Calculated properties

- NbRuO4 (space group I41md): DFT-r2SCAN maximum spin polarization of the current over all directions 0.0 %, max. AM spin splitting 0.00 eV, average altermagnetic spin splitting 0.000 eV, E(lowest non-altermagnetic order) − E(lowest altermagnetic order) -21.2 meV per magnetic atom
- PdMnCsF6 (space group P41): r2SCAN+rVV10 maximum spin polarization of the current over all directions 0.0 %, max. AM spin splitting 0.00 eV, average altermagnetic spin splitting 0.000 eV, E(lowest non-altermagnetic order) − E(lowest altermagnetic order) -6.9 meV per magnetic atom
- caesium nickel bromide (space group P63/mmc): r2SCAN+U+rVV10 maximum spin polarization of the current over all directions 0.0 %, max. AM spin splitting 0.00 eV, average altermagnetic spin splitting 0.000 eV, E(lowest non-altermagnetic order) − E(lowest altermagnetic order) -1.3 meV per magnetic atom
- Nb2FeS4 (space group Cc): r2SCAN+rVV10 maximum spin polarization of the current over all directions 0.0 %, max. AM spin splitting 0.00 eV, average altermagnetic spin splitting 0.000 eV, E(lowest non-altermagnetic order) − E(lowest altermagnetic order) -1.2 meV per magnetic atom
- VNb3S6 (space group P6322): DFT-r2SCAN maximum spin polarization of the current over all directions 0.0 %, max. AM spin splitting 0.03 eV, E(lowest non-altermagnetic order) − E(lowest altermagnetic order) 1.4 meV per magnetic atom
- PtCoNd2O6 (space group P21/c): r2SCAN+U maximum spin polarization of the current over all directions 0.0 %, max. AM spin splitting 0.00 eV, average altermagnetic spin splitting 0.000 eV, E(lowest non-altermagnetic order) − E(lowest altermagnetic order) -2.7 meV per magnetic atom
- CoSr2LiN2 (space group P42/mnm): DFT-r2SCAN maximum spin polarization of the current over all directions 0.0 %, max. AM spin splitting 0.00 eV, average altermagnetic spin splitting 0.000 eV, E(lowest non-altermagnetic order) − E(lowest altermagnetic order) -20.1 meV per magnetic atom
- VTcI6 (space group Pmn21): r2SCAN+rVV10 maximum spin polarization of the current over all directions 0.0 %, max. AM spin splitting 0.00 eV, average altermagnetic spin splitting 0.000 eV, E(lowest non-altermagnetic order) − E(lowest altermagnetic order) -3.0 meV per magnetic atom
- Nb4CsCl11 (space group Pmma): r2SCAN+rVV10 maximum spin polarization of the current over all directions 0.0 %, max. AM spin splitting 0.00 eV, average altermagnetic spin splitting 0.000 eV
- CrBrCl (space group I41md): r2SCAN+U maximum spin polarization of the current over all directions 0.0 %, max. AM spin splitting 0.00 eV, average altermagnetic spin splitting 0.000 eV, E(lowest non-altermagnetic order) − E(lowest altermagnetic order) 0.0 meV per magnetic atom
- TcFeI6 (space group Pm): r2SCAN+rVV10 maximum spin polarization of the current over all directions 0.0 %, max. AM spin splitting 0.00 eV, average altermagnetic spin splitting 0.000 eV, E(lowest non-altermagnetic order) − E(lowest altermagnetic order) -55.7 meV per magnetic atom
- Mn2OF2 (space group P-1): r2SCAN+U maximum spin polarization of the current over all directions 0.0 %, max. AM spin splitting 0.00 eV, average altermagnetic spin splitting 0.000 eV
- MoNbI8 (space group Ccc2): r2SCAN+rVV10 maximum spin polarization of the current over all directions 0.0 %, max. AM spin splitting 0.00 eV, average altermagnetic spin splitting 0.000 eV, E(lowest non-altermagnetic order) − E(lowest altermagnetic order) -22.3 meV per magnetic atom
- wurtz-stannite FeCu2SiS4: DFT-r2SCAN maximum spin polarization of the current over all directions 0.0 %, max. AM spin splitting 0.00 eV, average altermagnetic spin splitting 0.000 eV, E(lowest non-altermagnetic order) − E(lowest altermagnetic order) -6.9 meV per magnetic atom
- Li3RuO4 (space group P2/c): DFT-r2SCAN maximum spin polarization of the current over all directions 0.0 %, max. AM spin splitting 0.00 eV, average altermagnetic spin splitting 0.000 eV
- Cu2KF6 (space group I41/amd): DFT-r2SCAN maximum spin polarization of the current over all directions 98 %, max. AM spin splitting 0.53 eV, average altermagnetic spin splitting 0.179 eV, E(lowest non-altermagnetic order) − E(lowest altermagnetic order) 13.0 meV per magnetic atom